cubic Mn$_7$NaO$_{12}$ by r2SCAN -> enthalpy of formation -2.1 eV/atom